Calculated properties

PET-MAD-S 1.6+D3(BJ) (machine-learned potential) gives BaCa2Pb3S6 in C2/m a transverse elastic wave velocity in the polycrystal of 2.420 km/s and a Debye temperature Θ_D from the average sound velocity of 269.1 K.
DFT-PBEsol predicts that Mg3Se2Te in Imm2, orthorhombic has a transverse elastic wave velocity in the polycrystal of 1.988 km/s and a Debye temperature Θ_D from the average sound velocity of 218.3 K.
hybrid DFT (HSE06) gives AlSc2In in Pmmm, orthorhombic a transverse elastic wave velocity in the polycrystal of 3.417 km/s and a Debye temperature Θ_D from the average sound velocity of 408.7 K.
MACE-MPA-0 (machine-learned potential) gives Sr8Sb3As in Amm2 a transverse elastic wave velocity in the polycrystal of 2.039 km/s and a Debye temperature Θ_D from the average sound velocity of 202.3 K.
DFT-PBEsol predicts that Ba2CuAuO4 in C2/m has a transverse elastic wave velocity in the polycrystal of 1.857 km/s and a Debye temperature Θ_D from the average sound velocity of 242.8 K.
DFT-PBEsol gives Cd2MgSeTe2 in Imm2, orthorhombic a transverse elastic wave velocity in the polycrystal of 1.649 km/s and a Debye temperature Θ_D from the average sound velocity of 174.7 K.
hybrid DFT (HSE06) predicts that Lu3InC6N12 in R3, rhombohedral has a transverse elastic wave velocity in the polycrystal of 2.547 km/s and a Debye temperature Θ_D from the average sound velocity of 344.6 K.
PBE0+SOC predicts that LuScS2F2 in Imma, orthorhombic has a transverse elastic wave velocity in the polycrystal of 2.833 km/s and a Debye temperature Θ_D from the average sound velocity of 386.8 K.
PET-MAD-S 1.6 (machine-learned potential) gives CdHgSnGeAs4 in I-4, tetragonal a transverse elastic wave velocity in the polycrystal of 2.043 km/s and a Debye temperature Θ_D from the average sound velocity of 227.0 K.
DFT (r2SCAN) gives CaAuO2 in C2/m a transverse elastic wave velocity in the polycrystal of 2.268 km/s and a Debye temperature Θ_D from the average sound velocity of 313.2 K.
DFT-PBEsol gives BeCd2STe2 in Cm, monoclinic a transverse elastic wave velocity in the polycrystal of 1.976 km/s and a Debye temperature Θ_D from the average sound velocity of 221.2 K.
PET-OMAD-S (machine-learned potential) predicts that Nb4V2CuAu3 in Amm2, orthorhombic has a transverse elastic wave velocity in the polycrystal of 2.024 km/s and a Debye temperature Θ_D from the average sound velocity of 270.5 K.
DFT-PBEsol gives oP10-chromium tetraboride a transverse elastic wave velocity in the polycrystal of 7.898 km/s and a Debye temperature Θ_D from the average sound velocity of 1335 K.
MACE-MPA-0 (machine-learned potential) gives Zr3Sc3Ru2Pt4 in I4/mmm a transverse elastic wave velocity in the polycrystal of 1.939 km/s and a Debye temperature Θ_D from the average sound velocity of 248.2 K.
DFT-PBEsol gives Ba4Se3Te in Pmmm a transverse elastic wave velocity in the polycrystal of 2.033 km/s and a Debye temperature Θ_D from the average sound velocity of 202.3 K.
DFT-PBEsol gives Mg2ThS4 in Cmmm, orthorhombic a transverse elastic wave velocity in the polycrystal of 2.482 km/s and a Debye temperature Θ_D from the average sound velocity of 292.5 K.